Simulation summary

r2SCAN+rVV10 predicts that Br5CaInZn (C2/c, No. 15) has an average Bader charge of Ca of 1.56 e, an average Bader charge of Zn of 1.04 e, an average Bader charge of In of 0.77 e and an average Bader charge of Br of -0.68 e.